DFT results

Formula & Symmetry & Method & Estimated depth of the Eu²⁺ 5d level below the conduction band minimum [eV] \\
\hline
CASN & Cc, no. 9 & r2SCAN+U ΔSCF estimate & 0.66 \\